{"compound": "MnPbO3", "space_group": "#167", "system": "P = 2.5 GPa", "method": "RPBE", "total magnetic moment per atom [Bohr magnetons per atom]": 0.6}
{"compound": "Ba3SrNi2O6", "space_group": "#9", "method": "r²SCAN", "total magnetic moment per atom [Bohr magnetons per atom]": 0.0}
{"compound": "VSi3", "space_group": "#223", "system": "fixed VGe3 cell", "method": "GGA-PBEsol", "total magnetic moment per atom [Bohr magnetons per atom]": 0.3}
{"compound": "K3Cr2O2F7", "space_group": "#15", "method": "PBE+U", "total magnetic moment per atom [Bohr magnetons per atom]": 0.3}
{"compound": "Fe3Pt6Ni2Ag", "space_group": "#12", "system": "(010) biaxial strain, ε = -2.4%", "method": "GGA-PBE", "total magnetic moment per atom [Bohr magnetons per atom]": 1.1}
{"compound": "VPt2Se4Te2", "space_group": "P-3m1", "system": "at 4 GPa", "method": "MS2", "total magnetic moment per atom [Bohr magnetons per atom]": 0.2}
{"compound": "WCr3O8", "space_group": "#6", "system": "(001) biaxial strain, ε = -0.5%", "method": "GGA-PBE", "remark": "doubtful: the k-mesh, or the interpolation on it, may be too coarse", "total magnetic moment per atom [Bohr magnetons per atom]": 0.6}
{"compound": "Ta2VO6", "space_group": "#113", "method": "GGA-PBE", "total magnetic moment per atom [Bohr magnetons per atom]": 0.3}